Calculated properties

## Cu2InGaO4 (Pmma), neutral Cu vacancy (site 2 of 2), 32-atom cell
HSE06 results
remark: doubtful
total spin moment m_s of the cell: 0.111 μB
maximum local spin moment: 0.334 μB

## MgZn3O4 (Pmm2), N substituting for O (next to 2 Mg and 2 Zn), 12.5% N
PBEsol results
remark: doubtful
total spin moment m_s of the cell: 1 μB
maximum local spin moment: 0.389 μB